First-principles data

Interstitial C next to B incorporated on the Si sublattice in 4H-SiC (4H polytype, charge 0, spin 1/2, on the hexagonal site of Si, about Cs symmetry, nucleus: C with 4 Si at 1.87 to 1.89 Å, 4.29 Å from the atom with the most spin, mean of 2 alike) was studied in DD-PBE0 on HSE06 geometries, where its ¹³C Fermi contact term a equals 11.4 MHz, its b(¹³C) (where A∥ = a + 2b) equals 1.24 MHz and its local spin population from Voronoi analysis equals 0.012 electrons. Within r2SCAN on HSE06 geometries, a lattice vacancy in C [Fd$\bar{3}$m] (charge -2, spin 1, about C3v symmetry, nucleus: C with 4 C at 1.50 to 1.56 Å, 1.5 Å from the atom with the most spin, mean of 6 alike) (remark: in a test radical the isotropic part was over 25% off the all-electron value) is found to have a ¹³C Fermi contact term a of -7.54 MHz and a b(¹³C) (where A∥ = a + 2b) of 0.99 MHz.